| crystal | case | theory | remark | result |
|---|---|---|---|---|
| N vacancy plus O close to the interface between Al2O3 and the (0001) face of GaN | depth 0.9 Å in the GaN, N-polar (000-1) face against Al2O3, interface 2 | HSE06 | one site in one model | net spin moment of the cell at charge -1 0.00 Bohr magnetons; shortest interatomic distance from the O atom to a bonded neighbour, Al, charge state -1 1.785 angstrom; atomic charge of O in the intrinsic atomic orbital basis, charge state -1 -0.83 e |
| atomic Cl on the Ni-terminated δ-Ni2Si(100) surface | with b < a < c, Cl loading of 1.9 atoms/nm², in its most stable site | rev-vdW-DF2 | - | frozen-host frequency of the lowest-lying of the three vibrational modes of the chlorine atom 91 cm⁻¹; Cl vibrational frequency (second highest of three modes, frozen lattice) 160 cm⁻¹; vibrational wavenumber of Cl in the frozen host (highest of its three modes) 221 cm⁻¹ |
| (101) surface of α-cristobalite SiO2 with 4.9 Q³ silanols/nm² | band of the antisymmetric N-C stretch of CH3 bonded to N (mixed with the rock of CH3 bonded to N; the higher in wavenumber of 2 such; one mode per cell) at the reacting site after the step O-SiMe3* + ZrCp(NMe2)3 → O-Zr(C5H5)(NMe2)2* + SiMe3(NMe2) (earlier: SiMe3(NMe2) binds at O-H and loses NMe2 as HNMe2), lateral cell size 1.6 nm² | r2SCAN+rVV10 | not checked against measurements; the product may have lower forms | IIR per cell (E ⊥ surface) 16 km/mol |
| cyclo[C(CH2O)CHCHCHCH]* → cyclo[C(CHO)CHCHCHCH]* + H* on Ir(100) | - | rev-vdW-DF2 | this method missed its lab check | energy barrier for the surface reaction from the adsorbed initial state 0.70 eV |